[DFT (r2SCAN)] an O vacancy with added H near the interface of orthorhombic Hf0.5Zr0.5O2(100) on amorphous SiO2, 3.0 Å into the orthorhombic Hf0.5Zr0.5O2 from interface 1 (remark: one site in one model; includes a wider rearrangement of the stack; the same calculation in HSE06 missed its lab check): transition level above valence band of orthorhombic Hf0.5Zr0.5O2 (0/-1) = 4.30 eV
[hybrid DFT (HSE06)] V_O–H pair near the orthorhombic Hf0.5Zr0.5O2(100)/amorphous Al2O3 heterointerface, a-Al2O3 side of interface 1, d = 0.0 Å (remark: one site in one model; a metastable level; the passivant doesn't stay bonded at the defect; its depth differs with its charge; this method missed its lab check): transition level above valence band of orthorhombic Hf0.5Zr0.5O2 (+3/+2) = 4.65 eV, transition level above valence band of orthorhombic Hf0.5Zr0.5O2 (+2/+1) = 1.92 eV